{"formula": "ZnInGaO4 (indium gallium zinc oxide)", "sg": "R3m", "case": "substitutional tungsten impurity at the indium site, ordered cell, q = +3, no phonon-electron scattering, isotropic average", "xc": "HSE06 (partly with r2SCAN force constants) + T-matrix and Boltzmann transport", "remark": "the same calculation in r2SCAN missed its lab check on dopants that give free carriers; the defect's scattering is probably a little low; the change in the bonds probably reaches beyond the atoms calculated; the real, disordered material conducts heat much less well", "lattice contribution to the thermal conductivity at 300 K with 1 × 10¹⁷ defects per cm³ [W/(m·K)]": 25.4, "lattice component of the thermal conductivity at 300 K with 1 × 10¹⁸ defects per cm³ [W/(m·K)]": 25.1, "lattice thermal conductivity (LTC) with 1 × 10^19 defects/cm^3 at T = 300 K [W/(m·K)]": 23.1, "lattice thermal conductivity κL (300 K, 1e20 defects/cm³) [W/(m·K)]": 15.9, "lattice thermal conductivity κL (300 K, 1e21 defects/cm³) [W/(m·K)]": 7.31}